GaK2LiP2 (space group Ibam); DFT-PBEsol; static dielectric constant ε0: 11.9
magnesium acetylide (MgC2) (space group P42/mnm), bromine-on-magnesium substitution, substitution level 1/16; WC; M_tot per cell: 1 μB; highest spin magnetic moment among all atomic sites: 0.387 μB
AgC8Ti7 (space group P4/mmm), two widely spaced dopants; DFT-PBEsol; density of states within about 0.4 eV of the Fermi energy: 0.235 states/eV per atom; energy change ΔE on forming the pair from isolated defects: -0.295 eV
AlC3Hf4 (space group P63/mmc), nitrogen-on-carbon substitution (site 1 of 2), 16.7% N substitution; rev-vdW-DF2; density of states within about 0.4 eV of the Fermi energy: 0.284 states/eV per atom
Fe11Si (space group Cmmm); DFT-HSE06; total magnetic moment per atom: 2.44 μB per atom
Mo3Nb2W6 (space group C2/m), (100) face, 14.2 Å slab; DFT-HSE06; density of states within about 0.2 eV of the Fermi energy: 0.437 states/eV per atom
AgCl6CsTe (space group P312), (11-20) face, 10.4 Å slab; HISS; calculated lowest direct bandgap: 3.342 eV
Au2Pt (space group I4/mmm), neutral platinum self-interstitial, 27-atom supercell; DFT-r2SCAN (remark: doubtful); density of states within about 0.4 eV of the Fermi energy: 0.490 states/eV per atom